Simulation summary

formula & symmetry & system & theory & remark & result \\
\hline
reaction Hf(MeCp)(NH2)* → Hf(MeCp)* + NH2* on Hf/N-terminated HfN(100) & - & - & r2SCAN+rVV10//rev-vdW-DF2 & this method puts whole depositions too far uphill & energy of reaction with all species adsorbed separately 1.11 eV \\
bilayer-stepped 4H-SiC(0001), otherwise H-saturated & - & reaction SiH3* + H* → SiH2* + H2(g) (elimination from an adsorbed fragment; the group's H leaves with the other site's H) at an atom of a step's edge and a top atom bonded to it (C-SiH3 and Si-H), 2.62 nm² simulation cell & r2SCAN+rVV10 & not checked against measurements & barrier height with respect to the start of the path 3.11 eV; activation energy of the reverse reaction starting from the adsorbed products 1.25 eV \\
non-crystalline La2Si2O7 & - & reaction Si-O + H2 → Si-H + H-O of one molecule with one Si-O bond, local geometry of one site picked for a low-energy final state: 1.64 Å bond from the attacked Si (4 O ligands) to the leaving O (bound to 1 Si and 2 La, angles to the bond 96° and 108°) & rev-vdW-DF2 on r2SCAN+rVV10 geometries & barely checked against measurements; a learned potential made the glass; other bonds change too; probably about 0.2 eV too low, to judge by coupled cluster on molecules; the search is unsure in glasses with a metal; the highest of 3 saddles; a higher saddle may lie on the way & relative TS energy ΔE_TS (w.r.t. the gas-phase reactant and guest-free glass) 1.47 eV \\
excess oxygen atom in a-WSi2 & - & mean across simulation boxes, uncorrected for zero-point motion & DFT-r2SCAN & not checked against measurements; the glass itself settled at a saddle, which makes this unsure; for H in metallic glasses such barriers are mostly above the measured ones; a learned potential made the glass & permeation activation energy (per atom, referenced to gas-phase triplet O2) -0.46 eV \\
amorphous 5:1:3 indium-gallium-zinc oxide & - & Zn atom (bonded to 4 O; 3.83 Å from the defect) at interstitial H (charge +1; as a hydroxyl; nearest metals Ga at 2.5 Å, In at 2.6 Å, In at 2.6 Å, In at 2.9 Å and In at 3.1 Å) & LAK on r2SCAN geometries & such values missed their lab check; a learned potential made the glass & C_Q(⁶⁷Zn) 38.4 MHz \\
gas-phase protolysis SiH(N(CH3)2)3 + HBr → SiHBr(N(CH3)2)2 + HN(CH3)2 & - & - & ωB97M-V//ωB97X-D3(BJ) & - & ΔH_r(T = 298 K) -35.0 kJ mol⁻¹; reaction Gibbs energy Δ_rG at 100 °C and 1 bar -49.1 kJ mol⁻¹; reaction Gibbs energy Δ_rG at 200 °C and 1 bar -52.8 kJ mol⁻¹; reaction Gibbs energy Δ_rG at 300 °C and 1 bar -56.4 kJ mol⁻¹; reaction Gibbs energy Δ_rG at 400 °C and 1 bar -59.9 kJ mol⁻¹ \\
amorphous InGaZnO4 with 6.9 OH groups/nm² & - & surface O atom (bonded to H and 2 Zn, and to Pt of the adsorbate; donating an H bond to O; 0.1 Å below the adsorbate-free surface's top heavy atom) beside intact adsorbed Pt(MeCp)Me3, adsorbate coverage of 0.86 per nm² & HSE06 ΔSCF on r2SCAN+rVV10 geometries & its lab check passed, but had no case like this; one small patch, and a learned potential made the glass; the surface is metastable, as it has a lower form; partly dissociated, with a bond stretched by over 18%; a bond of the surface opens & O 1s binding energy (referenced to the vacuum level of the adsorbate-free surface, calibrated to one measured line) 536.28 eV; O 1s chemical shift referenced to the substrate's own O 1s line 1.75 eV \\
α-cristobalite SiO2(101) with 4.9 single silanols per nm² & - & band of the Si-O stretch of OH bonded to Si (mixed with the motion of the slab's own bonds; 2 modes per cell) at the reacting site after the step O-MoCl4* + SiH4 → O-MoHCl3* + SiH3Cl (earlier: MoCl5 binds at O-H and loses Cl as HCl), 1.6 nm² cell & DFT-PBEsol & such values missed their lab check in r2SCAN+rVV10; the product may have lower forms & intensity-weighted harmonic frequency ΣI_iω_i/ΣI_i 937 cm-1 \\
adsorbed CO on Al/Cu-terminated θ-CuAl2(101) & - & periodic surface cell of 1.41 square nanometres & RPBE//rev-vdW-DF2 & not checked against measurements; the surface itself rearranges; at best metastable in rev-vdW-DF2 & mean energy of adsorption per adsorbed species at 14.9 nm⁻² (more negative = stronger binding, zero = unbound) 0.04 eV \\
bare Nb(110) following oxygen adsorption, 1.1 × 10¹⁴ cm⁻² O added & - & removal of one surface atom as Nb(g), in-plane supercell area: 0.92 nm2 & RPBE//r2SCAN+rVV10 & not checked against measurements; an upper bound & removal energy of the most easily removed site found, with surface species providing any ligands 7.28 eV \\
the product complex of the gas-phase ligand exchange NiCl2 + SiH2I2 → NiClI + SiH2ClI & - & triplet & r2SCAN-D4//ωB97X-D3(BJ) & not checked against measurements & enthalpy relative to the separated reactants at 298 K -81.5 kJ mol⁻¹ \\
β-silicon nitride & P63/m, #176 & substitutional P impurity at the Si site adjacent to a substitutional Ti impurity at the Si site, charge 0, spin 1/2, about C1 symmetry, nucleus: Si with 4 N at 1.67 to 1.74 Å, 2.98 Å from the atom with the most spin & DFT-HSE06 & the isotropic part lacks core polarization & ²⁹Si A-tensor principal component of least magnitude -19.8 MHz; intermediate-magnitude principal value of the ²⁹Si hyperfine tensor -19.9 MHz; ²⁹Si principal hyperfine coupling constant of largest magnitude -24.5 MHz \\
rutile germanium dioxide & - & substitutional C impurity at the O site, defect charge -1, spin moment 1 μ_B, scattering by free carriers excluded, direction-averaged & PBEsol (partly with r2SCAN force constants) + T-matrix and Boltzmann transport & the same calculation in r2SCAN missed its lab check on dopants that give free carriers; the defect's scattering is probably a little low; leaves out scattering by the defect's spin or reorientation & defect density threshold for 10% suppression of κ_ph at T = 300 K 1.2e+20 cm^-3 \\
In-Zn-O in the amorphous phase (In:Zn at. ratio 5:1) & - & In atom (bonded to 5 O at 2.09 to 2.22 Å) (the lower in coupling of 2 such), sample 6, generated by quenching, no defect introduced & r2SCAN with semicore states & such values missed their lab check, which had only other elements; a learned potential made the glass & ¹¹⁵In NQCC (C_Q) 155 MHz \\
adsorbate-free Pt(111) surface & - & ordered monolayer of the phosphonic acid C11H23O3P (R-PO(OH)2 → RPO3H* + ½ H2, R = undec-10-enyl), molecules packed at 4.28 per nm², 2 to a cell & r2SCAN+rVV10 on rev-vdW-DF2 geometries & not checked against measurements & SAM formation energy per molecule vs the unfunctionalized surface and gas-phase precursor (negative if exothermic) -1.83 eV; work function of the bare surface 5.84 eV \\
gaseous GaOI & - & name: iodooxogallium & G0W0@ωB97X-D3(BJ)//ωB97X-D3(BJ) & - & BE of occupied level 1 (levels counted from the highest, degeneracies grouped) 10.1 eV \\
an O vacancy with added 2 F near the interface of Al2O3 on GaN(0001) & - & 1.1 Å into the amorphous Al2O3 from interface 2, the N face, (000-1), of GaN against Al2O3 & DFT-r2SCAN & one site in one model; a nearby site is lower; a lower state of another sort isn't counted; a lower structure may be missing; not checked against measurements & binding energy vs. 2 free F atoms (bound if > 0), Fermi energy at the valence-band maximum of GaN 9.36 eV \\
Ga-Zn-O in the amorphous phase (Ga:Zn at. ratio 1:5) & - & O atom (bonded to 4 Zn; 3.93 Å from the defect) at interstitial H (charge +1; as a hydroxyl; nearest metals Zn at 2.4 Å, Ga at 2.5 Å, Zn at 2.6 Å, Ga at 2.6 Å and Zn at 2.8 Å) & HSE06 on r2SCAN geometries & such values missed their lab check; a learned potential made the glass & C_Q(¹⁷O) 1.85 MHz \\
H-terminated Si0.5Ge0.5(100)-(2×1) with one H per dimer atom & - & etch step (*Ge)(*Si)GeF2 + HF(g) + H2O(g) → (*Si)GeF3 + *GeH + H2O(g) (HF breaking the Ge-Ge back bond, with H2O as the proton's relay; once the site has reacted with 1 HF), at the Ge coordinated before reaction to two F (1.75, 1.77 Å), one Si (2.39 Å) and one Ge (2.42 Å), the 2.42 Å bond breaking, 1.22 nm² cell & transition-state theory on RPBE//r2SCAN+rVV10 & r2SCAN+rVV10 missed its lab check on barriers; one random arrangement of the alloy & log10 k (k in s⁻¹, reaction from the adsorbed state, 25 °C) -18.6; log10 k (k in s⁻¹, reaction from the adsorbed state, 250 °C) -5.5 \\
CHOH on Ru(10-15) with 1.2 dmpd nm⁻² preadsorbed & - & 1.69 nm² cell, dmpd: 2,4-dimethylpentadienyl & r2SCAN+rVV10//rev-vdW-DF2 & the same calculation in rev-vdW-DF2 missed its lab check on clean surfaces; the clean surface's cell may differ in width & ΔΔE_ads vs. clean surface (positive = weaker binding) -0.07 eV \\
zircon-type hafnium silicate & - & Si-on-Hf antisite, overall spin moment 1 μB when the defect charge is +1, 0 μB when it is 0 & HISS & the same atoms are lower as another defect; this method missed its lab check & (+1/0) thermodynamic transition level above the valence band edge 1.17 eV; (+1/0) thermodynamic transition level below the conduction band edge 7.04 eV \\
wurtzite AlN & P63mc & Zr on Al's site, charge 0, spin 1/2, about Cs symmetry, nucleus: Al with 4 N at 1.85 to 1.90 Å, 3.25 Å from the atom with the most spin, mean of 2 alike & r2SCAN on HSE06 geometries & - & ²⁷Al quadrupolar coupling constant 2.37 MHz; spin density integrated over the atom's Voronoi cell 0.009 electrons \\
amorphous 1:3:6 indium-gallium-zinc oxide & - & O atom (bonded to 2 Ga and 2 Zn; 3.00 Å from the defect) at interstitial H (charge -1; as H on metal; nearest metals Zn at 1.7 Å, Zn at 1.9 Å, Zn at 2.0 Å, Zn at 3.1 Å and Zn at 3.4 Å) & DFT-r2SCAN & such values missed their lab check; a learned potential made the glass; usually not the lowest form at this charge; includes a lasting rearrangement of the glass & C_Q(¹⁷O) -2.16 MHz; η_Q 0.31 \\
Ge(100)-(2×1), with one H on each dimer atom & - & etch step (*Ge)GeF3 → *GeF + GeF2(g) (GeF2 leaving; once the site has reacted with 2 HF), 1.28 nm² cell & transition-state theory on HSE06-D3(BJ)//r2SCAN+rVV10 & r2SCAN+rVV10 missed its lab check on barriers; the products lie above the transition state & log10(k/s⁻¹) for barrier crossing at 25 °C -5.4; log10(k/s⁻¹) for barrier crossing at 250 °C 2.7; log10(k/s⁻¹) for barrier crossing at 600 °C 7.1 \\
RhCl(CO)2 + SiHCl3 → RhH(SiCl3)Cl(CO)2 (gas phase, oxidative addition) & - & - & r2SCAN-D4//ωB97X-D3(BJ) & the same calculation in ωB97M-V missed its lab check on transition metals' reaction enthalpies & ΔH_r(T = 298 K) -89.7 kJ mol⁻¹ \\
GaN(0001) with 0.75 ML F (three per four top-layer Ga atoms) & - & recoil ejection of Ga from the surface, kick along the outward normal to Ga, 3 Ga-N and 2 Ga-F bonds to the surface, 1.78 Å below the highest atom, 1.05 nm² cell at 0 K, one trajectory at 15.05 eV recoil & r2SCAN molecular dynamics & - & normal kinetic energy of the Ga atom at 8.36 fs 13.79 eV; normal kinetic energy of the Ga atom at 17.52 fs 10.80 eV; normal kinetic energy of the Ga atom at 26.14 fs 8.79 eV; normal kinetic energy of the Ga atom at 37.35 fs 7.84 eV; normal kinetic energy of the Ga atom at 49.13 fs 7.28 eV; normal kinetic energy of the Ga atom at 59.23 fs 6.93 eV \\
gas-phase dissociation SeMePh⁻ (in loosely held pieces) → SePh + CH3⁻ & - & - & ωB97M-V//ωB97X-D3(BJ) & not checked against measurements; the ion is at best metastable & E_diss at 0 K 2.20 eV \\
Ta–F bond cleavage in TaF* on Al-terminated Al3Ta(110) precovered to 9.3 C per nm² & - & periodic surface cell of 1.4 square nanometres & RPBE//rev-vdW-DF2 & the surface itself rearranges; the layer rearranges into a lower form than its reference; the layer has a lower arrangement that the search missed; the barrier may be too high, as the path starts above the reactants' lowest state; the saddle has no imaginary mode on a rigid slab; counts from the reactant's rearranged layer; the top may be too high, as its layer is in a higher form than the reactant's; the search may have missed a lower arrangement of the layer; may include a further rebuilding of the surface; the barrier may be too low, as DFT didn't follow the whole path & reverse barrier referenced to the products adsorbed separately 2.36 eV \\
m-hafnium oxide & - & substitutional Lu impurity at the Hf site adjacent to an interstitial Cu atom, charge -1, spin 1/2, about C1 symmetry, nucleus: Lu with 7 O at 2.20 to 2.31 Å and 1 Cu at 2.64 Å, part of the defect, 2.64 Å from the atom with the most spin & DD-PBE0 on HSE06 geometries & this charge is never the stable one; the isotropic part lacks core polarization & isotropic hyperfine constant a_iso of lutetium-175 -2.09 MHz; anisotropic ¹⁷⁵Lu hyperfine constant b (A∥ = a + 2b) -0.29 MHz \\
bare In0.5Ga0.5As(110) & - & Si atom (in Cl5Si2; bonded to 2 Cl and Si, and to As of the surface) of reacted Si2Cl6 (split into Cl5Si2 (on As) and Cl (on Ga)), coverage 0.69 per nm² & r2SCAN ΔSCF on r2SCAN+rVV10 geometries & not checked against measurements; the alloy is an ordered stand-in; other products may be lower & Si 2p3/2 core-electron binding energy shift (ΔCEBE) relative to Si bound to 3 Cl and Si in an isolated Si2Cl6 molecule -2.30 eV; Si 2p3/2 chemical shift in the initial-state approximation, referenced to silicon bonded to 3 Cl and one Si in the free Si2Cl6 molecule -0.34 eV; core-hole screening contribution to the Si 2p3/2 binding energy shift with respect to Si bound to 3 Cl and another Si in gaseous Si2Cl6 -1.96 eV \\
HfZrO4 & Cmmm & Ba on Hf's site & r2SCAN with HSE06 band edges + a polaron self-interaction correction & such peaks were too low in GaN & emission peak energy for radiative electron capture in charge state -1 2.91 eV \\
the aqueous equilibrium [MoO4]²⁻ + C6H6O ⇌ [MoO3(C6H5O)(OH)]²⁻ & - & ligand, in any protonation state: phenolate & PBE0-D3(BJ)/SMD//B3LYP-D4 with 12 explicit outer waters & not checked against measurements, and ωB97M-V/SMD's mean absolute error on binding constants is 2.5 log units & logarithmic equilibrium constant log K at 25 °C -7.2 \\